{"compound": "W3Se5S", "space_group": "Cmc21", "method": "HSE06+D3", "net spin moment [μB/atom]": 0.0}
{"compound": "Li8PbHg4Sn3Te16", "space_group": "Pm", "method": "r2SCAN+rVV10", "net spin moment [μB/atom]": 0.0}
{"compound": "AgHfF6", "space_group": "C2/m", "method": "r2SCAN+rVV10", "net spin moment [μB/atom]": 0.0}
{"compound": "MgZnBe2Te4", "space_group": "P21", "method": "r2SCAN+rVV10", "net spin moment [μB/atom]": 0.0}
{"compound": "GaNb4O12Ta", "space_group": "Cmmm", "method": "r2SCAN meta-GGA", "remark": "the magnetic order is undecided", "net spin moment [μB/atom]": 0.1}
{"compound": "In14MgO24Tc", "space_group": "P-1", "method": "HSEsol", "remark": "the magnetic order is undecided", "net spin moment [μB/atom]": 0.1}
{"compound": "Al2MgNb", "space_group": "P4/mmm", "method": "GGA-PBEsol", "net spin moment [μB/atom]": 0.0}
{"compound": "ScCu2Ga", "space_group": "P4/mmm", "method": "r2SCAN meta-GGA", "net spin moment [μB/atom]": 0.0}
{"compound": "FeMg3O4", "space_group": "Pm-3m", "method": "r2SCAN meta-GGA", "remark": "the magnetic order is undecided", "net spin moment [μB/atom]": 0.0}
{"compound": "GeHf2Te2", "space_group": "R-3m", "method": "r2SCAN meta-GGA", "net spin moment [μB/atom]": 0.0}
{"compound": "BaPbTe2", "space_group": "Fd-3m", "method": "r2SCAN meta-GGA", "net spin moment [μB/atom]": 0.0}
{"compound": "Al3NiPd", "space_group": "P3m1", "method": "r2SCAN meta-GGA", "net spin moment [μB/atom]": 0.0}
{"compound": "As3Ga2InTe2Zn2", "space_group": "C2", "method": "r2SCAN+rVV10", "net spin moment [μB/atom]": 0.0}
{"compound": "Bi3SbTe6", "space_group": "R-3m", "method": "r2SCAN+D4", "net spin moment [μB/atom]": 0.0}
{"compound": "AgInMn2Te4", "space_group": "I-42m", "method": "r2SCAN+rVV10", "net spin moment [μB/atom]": 0.0}
{"compound": "AlGe2Se", "space_group": "R-3m", "method": "r2SCAN+rVV10", "net spin moment [μB/atom]": 0.0}
{"compound": "Al16N24SbY7", "space_group": "Pm", "method": "r2SCANh", "net spin moment [μB/atom]": 0.0}
{"compound": "B4Rh4Y", "space_group": "P42/nmc", "method": "r2SCAN meta-GGA", "net spin moment [μB/atom]": 0.0}
{"compound": "HfN4RbRe", "space_group": "R-3m", "method": "r2SCAN+rVV10", "net spin moment [μB/atom]": 0.0}
{"compound": "AsPtSb", "space_group": "P213", "method": "r2SCAN meta-GGA", "net spin moment [μB/atom]": 0.0}
{"compound": "Ni6PtGe", "space_group": "P4/mmm", "method": "r2SCAN meta-GGA", "net spin moment [μB/atom]": 0.4}
{"compound": "CaPdAlSi2", "space_group": "I-4m2", "method": "r2SCAN meta-GGA", "net spin moment [μB/atom]": 0.0}
{"compound": "Ni3Mo4O15", "space_group": "Cc", "method": "r2SCAN+U+rVV10", "net spin moment [μB/atom]": 0.0}
{"compound": "N5Ti4V", "space_group": "C2/m", "method": "GGA-PBEsol", "net spin moment [μB/atom]": 0.0}